First-principles data

## SnInAgAu₂ (space group P6̄m2, #187)
DFT-PBEsol results
DOS within ~0.2 eV of EF: 0.346 states/eV per atom

## Ga₃InSe₃S (space group P3m1, #156)
PET-OMAD-S+D3(BJ) (machine-learned potential) results
bulk modulus: 39 GPa

## Sn₂Cu₃Ag₃ (space group Pm, #6), -1.5% uniaxial strain along [010]
DFT (LDA) results
longest Sn bond length in the first coordination shell: 3.050 Å
average Poisson strain: 0.684 %

## FeCo2Pt (space group Cm)
SevenNet-l3i5 (machine-learned potential) results
G_Hill: 61.57 GPa
isotropic Young's modulus in the Voigt–Reuss–Hill (VRH) scheme: 167.0 GPa